Calculated properties

compound  symmetry  method  (Vxx − Vyy)/Vzz at the Ga site  absolute value of eQV_zz/h at the gallium nucleus [MHz]  highest pure quadrupole resonance frequency of gallium [MHz]  principal component of the electric field gradient at the fluorine site [×10²¹ V/m²]  (Vxx − Vyy)/Vzz at the F site
LiBaGaF6  P312  r2SCAN  0.00  0.958  0.479  7.82  0.10